Calculated properties

r²SCAN+rVV10 predicts that MnPd$_2$ [C2/m, no. 12] (remark: not the ground state) has an E$_{form}$ of -0.4 eV per atom.

PBEsol predicts that Ti$_4$Ir$_3$PtGe$_4$ [P-43m, no. 215] has an E$_{form}$ of -0.7 eV per atom.

rev-vdW-DF2 predicts that β-Al$_2$TiO$_5$ [Cmcm, no. 63] (remark: doubtful: it includes the strain energy of another functional's geometry) has an E$_{form}$ of -3.2 eV per atom. Measurements on it find a formation enthalpy of -2607.1 kJ/mol (rhomb, 298 K).

r2SCAN gives ordered In$_{0.25}$Ga$_{0.75}$Sb$_{0.25}$As$_{0.75}$ [Pm, no. 6] an E$_{form}$ of -0.4 eV per atom.

PET-OMAD-S (machine-learned potential) gives RhPdCuAl [F-43m] an E$_{form}$ of -0.6 eV per atom.

rSCAN gives MgZr$_2$Rh$_3$ [P4/mmm, no. 123] (remark: doubtful: it includes the strain energy of another functional's geometry) an E$_{form}$ of -0.8 eV per atom.

r2SCAN predicts that YLuCo$_2$C$_2$ [Fmmm, no. 69] has an E$_{form}$ of -0.4 eV per atom.

r²SCAN+SOC gives W$_4$NbC$_5$ [Amm2, no. 38] an E$_{form}$ of -0.2 eV per atom.

MS0 predicts that K$_3$AgBr$_2$ [I4/mmm, no. 139] has an E$_{form}$ of -1.2 eV per atom.

r²SCAN+D3(BJ) predicts that ordered ZrS$_{1.5}$Se$_{0.5}$ [Pm, no. 6] has an E$_{form}$ of -1.6 eV per atom.

PET-OMat-S (machine-learned potential) predicts that V$_4$NbGe$_4$ [I4/m, no. 87] has an E$_{form}$ of 0.0 eV per atom.

MS-PBEl gives LiZnSbO$_4$ [I-4, no. 82] an E$_{form}$ of -1.4 eV per atom.

MACE-MPA-0 (machine-learned potential) predicts that GaGeAs [R-3m, no. 166] has an E$_{form}$ of -0.2 eV per atom.

HSE06 gives Mg4RhZn [P4/mmm] an E$_{form}$ of -0.3 eV per atom.

r²SCAN+SOC gives SnHgS$_2$ [P3m1, no. 156] (remark: doubtful: it relaxed to a cell whose proportions differ from the given one's by over 8%) an E$_{form}$ of -0.3 eV per atom.

LDA predicts that tetragonal Mn₂YSi₂ [I4/mmm] (remark: doubtful: it includes the strain energy of another functional's geometry) has an E$_{form}$ of -0.6 eV per atom.